Simulation summary

When a neutral vacancy on the Y sublattice (V_Y) (7-fold site) in yttrium niobium oxide (Y3NbO7) [#20] (pure-element reservoirs, 44-atom supercell) is calculated with HSE06 (remark: doubtful: it includes the strain energy of another functional's geometry), the E_f is 14.1 eV.
When a neutral vacancy on the Rh sublattice (V_Rh) in chromium rhodium nitride (Cr2RhN) [#187] (pure-element reservoirs, 36-atom supercell) is calculated with LDA (remark: doubtful: it includes the strain energy of another functional's geometry), the E_f is 3.6 eV.